First-principles data

[MS-PBEl] rhombohedral CdHg₂Zn₂Se₅ (R3m), under biaxial strain of +3.6% in the (0001) plane, other dimensions fixed: total energy per atom referenced to zero strain = 22.55 meV atom⁻¹, direction-averaged in-plane stress σ_ip (positive for tension) = 3.468 GPa
[r2SCAN] Cs2NaWF6 (Fm-3m): lowest q = 0 optical phonon frequency ν_opt (minus sign if imaginary) = 47.55 1/cm